DFT results

rev-vdW-DF2 run on boron atom adsorbed on the Al/Co termination of CoAl(110), most favorable site, 1.5 B atoms nm⁻² finished: vertical position of B above the clean surface's outermost atoms = 1.01 Å, B–Co nearest-neighbour distance = 1.83 Å, partial charge on B from Bader analysis = -0.51 e
rev-vdW-DF2 run on activated complex for boron diffusion into the (110) face of tungsten, B areal density 1.8 × 10¹⁴ cm⁻², lowest-energy subsurface site no deeper than 2.15 Å ↔ lowest-energy site at 2.15–4.3 Å depth finished: vertical position of B above the clean surface's outermost atoms = -2.69 Å, B–W nearest-neighbour distance = 2.05 Å, partial charge on B from Bader analysis = -0.84 e